Calculated properties

HSE06+D3(BJ) run on ZrTi2SnSe8 (space group P2/m), sheet, 1 layer finished: EA = 5.58 eV
DFT (r2SCAN) run on orthorhombic EuH2 (space group No. 62), (010) slab, 7.3 Å film finished: EA = 1.49 eV
HISS run on monoclinic KRbSb2S4 (space group No. 5), (100) slab, 19.0 Å film finished: EA = 2.76 eV
hybrid DFT (HSE06) run on monoclinic HgAg2SiSeTe3 (space group No. 8), (010) slab, 4.4 Å film finished: EA = 3.35 eV
r²SCAN+rVV10 run on Ge2BiSb3Te8 (space group Pm), sheet, 2 layers (remark: doubtful) finished: EA = 5.23 eV
HISS+SOC run on monoclinic GaInCu2Se2Te2 (space group No. 5), (100) slab, 11.8 Å film finished: EA = 3.54 eV
hybrid DFT (HSE06) run on PbO2 (space group Pnma), (001) surface, 14.1 Å film (remark: doubtful: the cells may differ in a second way, such as a distortion that only some of them made, so their differences needn't come from the stated change) finished: EA = 8.07 eV
WC run on CoPSe (space group Pbca), (001) surface, 16.6 Å film finished: EA = 4.50 eV